Computed values

r2SCAN gives AuGa$_3$Mg$_3$Pt$_2$ (P-62m) an absorption cross section per particle volume (C$_{abs}$/V) for a small sphere immersed in water, 400 to 700 nm of 22 μm²/μm³ and an absorption cross section per particle volume (C$_{abs}$/V) for a small sphere immersed in water, 700 to 1350 nm of 2.9 μm²/μm³.
r2SCAN gives As$_2$Hf$_6$Ru (P-62m) an absorption cross section per particle volume (C$_{abs}$/V) for a small sphere immersed in water, 400 to 700 nm of 14 μm²/μm³ and an absorption cross section per particle volume (C$_{abs}$/V) for a small sphere immersed in water, 700 to 1350 nm of 4.3 μm²/μm³.
r2SCAN predicts that ZrNb5C5 (C2/m) has an absorption cross section per particle volume (C$_{abs}$/V) for a small sphere immersed in water, 400 to 700 nm of 13 μm²/μm³ and an absorption cross section per particle volume (C$_{abs}$/V) for a small sphere immersed in water, 700 to 1350 nm of 5.2 μm²/μm³.
r2SCAN predicts that FeMnNb$_2$ (Fm-3m) has an absorption cross section per particle volume (C$_{abs}$/V) for a small sphere immersed in water, 400 to 700 nm of 9.0 μm²/μm³ and an absorption cross section per particle volume (C$_{abs}$/V) for a small sphere immersed in water, 700 to 1350 nm of 3.2 μm²/μm³.
r2SCAN+rVV10 predicts that NiRh$_3$Se$_8$ (C2/m) has an absorption cross section per particle volume (C$_{abs}$/V) for a small sphere immersed in water, 400 to 700 nm of 16 μm²/μm³ and an absorption cross section per particle volume (C$_{abs}$/V) for a small sphere immersed in water, 700 to 1350 nm of 6.2 μm²/μm³.
r2SCAN gives MgSc2Se3 (Immm) an absorption cross section per particle volume (C$_{abs}$/V) for a small sphere immersed in water, 400 to 700 nm of 16 μm²/μm³ and an absorption cross section per particle volume (C$_{abs}$/V) for a small sphere immersed in water, 700 to 1350 nm of 21 μm²/μm³.
r2SCAN gives Pb$_8$Te (I4/mmm) an absorption cross section per particle volume (C$_{abs}$/V) for a small sphere immersed in water, 400 to 700 nm of 10 μm²/μm³ and an absorption cross section per particle volume (C$_{abs}$/V) for a small sphere immersed in water, 700 to 1350 nm of 2.9 μm²/μm³.
r2SCAN predicts that AlIn$_3$Sr$_2$Zn$_4$ (P-4m2) has an absorption cross section per particle volume (C$_{abs}$/V) for a small sphere immersed in water, 400 to 700 nm of 15 μm²/μm³ and an absorption cross section per particle volume (C$_{abs}$/V) for a small sphere immersed in water, 700 to 1350 nm of 7.0 μm²/μm³.